First-principles data

A neutral magnesium vacancy defect in Ni<sub>4</sub>ScMg [F-43m, #216] (24-atom supercell, referenced to the pure elements) was studied in SCAN+rVV10 (remark: doubtful: it includes the strain energy of another functional's geometry), where its formation enthalpy equals 2.19 eV.

Within PBEsol, a neutral tin vacancy defect in SnTiMg<sub>2</sub> [P4/mmm, #123] (32-atom supercell, referenced to the pure elements) is found to have a formation enthalpy of 2.61 eV.

Within TM, a neutral ruthenium vacancy defect in AlRuCrHf [F-43m, #216] (32-atom supercell, referenced to the pure elements) is found to have a formation enthalpy of 3.48 eV.

A neutral tellurium vacancy defect (site 4 of 4) in Hg<sub>3</sub>Cd<sub>2</sub>STe<sub>4</sub> [Cm, #8] (30-atom supercell, referenced to the pure elements) was studied in SCAN+rVV10 (remark: doubtful: it includes the strain energy of another functional's geometry), where its formation enthalpy equals 1.12 eV.

Within PET-OMat-S (machine-learned potential), neutral antisite yttrium on the gallium sublattice in Ga<sub>2</sub>Cu<sub>2</sub>Y [I4/mmm, #139] (25-atom supercell, referenced to the pure elements) is found to have a formation enthalpy of 1.52 eV.

A neutral silver vacancy defect in InAgSr<sub>6</sub> [C2/m, #12] (32-atom supercell, referenced to the pure elements) was studied in optB88-vdW (remark: doubtful: it includes the strain energy of another functional's geometry), where its formation enthalpy equals 0.89 eV.

Neutral antisite ruthenium on the indium sublattice in InRu<sub>3</sub>Nb<sub>2</sub> [P4/mmm, #123] (24-atom supercell, referenced to the pure elements) was studied in PBEsol, where its formation enthalpy equals 2.04 eV.

Neutral nitrogen at an interstitial site in AlB2-type vanadium diboride [P6/mmm, #191] (B-rich limit, 24-atom supercell) was studied in LDA (remark: doubtful: it includes the strain energy of another functional's geometry), where its formation enthalpy equals 3.80 eV.

Within PET-OMat-S (machine-learned potential), a neutral germanium vacancy defect in Pd<sub>2</sub>BaGe [P6<sub>3</sub>/mmc, #194] (32-atom supercell, referenced to the pure elements) is found to have a formation enthalpy of 2.21 eV.

Within HSE06, neutral antisite titanium on the manganese sublattice in MnMo<sub>2</sub>Ti [F-43m, #216] (32-atom supercell, referenced to the pure elements) (remark: doubtful: it includes the strain energy of another functional's geometry) is found to have a formation enthalpy of -2.12 eV.

Within SCAN+rVV10, a neutral arsenic vacancy defect (site 4 of 5) in Ga<sub>4</sub>In<sub>2</sub>As<sub>5</sub>Sb [Pm, #6] (48-atom supercell, referenced to the pure elements) (remark: doubtful: it includes the strain energy of another functional's geometry) is found to have a formation enthalpy of 2.79 eV.

A neutral germanium self-interstitial in GeSi<sub>7</sub> [P-4m2, #115] (Ge-rich limit, 64-atom supercell) was studied in PBEsol (remark: doubtful), where its formation enthalpy equals 3.18 eV.

Neutral antisite scandium on the tellurium sublattice in Sc<sub>2</sub>Te [I4/mmm, #139] (Sc-rich limit, 30-atom supercell) was studied in r2SCAN+D3(BJ)-ATM+SOC, where its formation enthalpy equals 1.72 eV.

Within HSE06, a neutral lanthanum vacancy defect (next to 3 N and 3 O) in La<sub>6</sub>CN<sub>2</sub>O<sub>3</sub> [C2/m, #12] (36-atom supercell, referenced to the pure elements) (remark: doubtful: it includes the strain energy of another functional's geometry) is found to have a formation enthalpy of 2.61 eV.

Within PET-OMat-S (machine-learned potential), a neutral niobium self-interstitial in NbTaO<sub>5</sub> [P2/m, #10] (28-atom supercell, referenced to the pure elements) is found to have a formation enthalpy of 0.71 eV.

Neutral argon at an interstitial site in VZrI<sub>6</sub> [P-31m, #162] (24-atom supercell, referenced to the pure elements) was studied in HSE06+D3(BJ) (remark: not the ground state; doubtful: it includes the strain energy of another functional's geometry), where its formation enthalpy equals 1.26 eV.

Within SevenNet-0 (machine-learned potential), a neutral scandium vacancy defect (site 4 of 4) in InSc<sub>4</sub>YN<sub>6</sub> [Pm, #6] (24-atom supercell, referenced to the pure elements) is found to have a formation enthalpy of 8.22 eV.

Within mBEEF, neutral antisite carbon on the silicon sublattice (site 5 of 7) in Sn<sub>2</sub>Si<sub>7</sub>C [R3m, #160] (40-atom supercell, referenced to the pure elements) (remark: doubtful: it includes the strain energy of another functional's geometry) is found to have a formation enthalpy of 2.12 eV.

A neutral niobium self-interstitial in NbZr<sub>2</sub>Hf<sub>2</sub>S<sub>10</sub> [P-3m1, #164] (45-atom supercell, referenced to the pure elements) was studied in SG4 (remark: doubtful: it includes the strain energy of another functional's geometry), where its formation enthalpy equals -0.28 eV.

A neutral Ga vacancy (site 2 of 5) in Sr2MgGa7 [P-4m2] (30-atom cell, from the pure elements) was studied in HSE06 (remark: doubtful: it includes the strain energy of another functional's geometry), where its formation enthalpy equals 0.89 eV.

Neutral antisite boron on the gallium sublattice in AlGaBP<sub>3</sub> [P3m1, #156] (54-atom supercell, referenced to the pure elements) was studied in LDA, where its formation enthalpy equals 0.18 eV.

Within r2SCAN, a neutral iridium vacancy defect in Rh<sub>3</sub>IrCa<sub>2</sub> [R-3m, #166] (24-atom supercell, referenced to the pure elements) is found to have a formation enthalpy of 1.50 eV.

A neutral tungsten vacancy defect in Ti<sub>2</sub>WNbC<sub>4</sub> [R-3m, #166] (32-atom supercell, referenced to the pure elements) was studied in AM05 (remark: doubtful: it includes the strain energy of another functional's geometry), where its formation enthalpy equals 4.47 eV.

Within HSE06, neutral antisite indium on the zirconium sublattice in In<sub>6</sub>Zr [Fm-3m, #225] (In-rich limit, 28-atom supercell) (remark: doubtful: it includes the strain energy of another functional's geometry) is found to have a formation enthalpy of 1.28 eV.